DFT results

Compound	Symmetry	System	Functional	Remark	Result	measured
CdZn3Sn4N8	P-4	-	r2SCAN+rVV10	-	net spin moment 0.0 μB per atom	-
Fe2Ga5Al	C2/m	-	HSE06 hybrid DFT	-	calculated electronic band gap 0.9 eV	-
Sr12GeAs3N4	P21/m	-	r2SCAN meta-GGA	-	ΔEf -1.0 eV atom⁻¹	-
Sc8Al	Cmcm	-	r2SCAN meta-GGA	the magnetic order is undecided	largest atom-resolved magnetic moment 0.38 μB; saturation magnetic polarisation Js 0.05 T; magnitude of the spin polarization at the Fermi level 35 %; magnetic energy difference ΔE = E_other − EFM (lowest-energy other order) -3 meV per magnetic atom	-
Y3Ru4Al12	P63/mmc	-	r2SCAN meta-GGA	the magnetic order is undecided	largest atom-resolved magnetic moment 0.06 μB; saturation magnetic polarisation Js 0.03 T; magnitude of the spin polarization at the Fermi level 4 %	-
Mg3As2 (magnesium arsenide)	I-42d	-	HSE06 hybrid DFT	-	calculated minimum direct band gap 1.99 eV	Mg3As2 (cubic, Ia-3): band gap = 2.6 eV
Dy2Ru2O7	Fd-3m	-	r2SCAN meta-GGA	4f moments left out; the magnetic order is undecided	largest atom-resolved magnetic moment 1.17 μB; saturation magnetic polarisation Js 0.00 T	-
Mn4Co4Rh4SnSb3	P4/mmm	-	r2SCAN meta-GGA	-	bulk modulus B 179 GPa	-
Sc2HfZrCN3	R3m	dilute Cu impurity	r2SCAN meta-GGA	-	solution energy of Cu 2.91 eV; Cu solution enthalpy at saturation 2.91 eV; volume change per Cu solute atom 0.8 Å3; heat of solution at saturation minus that from the element 0.00 eV	-
LiNiO2 (lithium nickel oxide)	C2/m	-	r2SCAN+U	-	net spin moment 0.0 μB per atom	-
Ti6NiSb6	P-62m	-	r2SCAN meta-GGA	-	ΔEf -0.5 eV atom⁻¹	-
RhZnP	Pnma	-	r2SCAN meta-GGA	-	modulus of elasticity in shear 38 GPa; modulus of elasticity in tension 105 GPa	-